According to OFR2, the Ca-Cu-Zn compound CaCu2Zn2 (space group I4/mmm, #139) has a density of states within about 0.2 eV of the Fermi level of 0.428 states/eV per atom.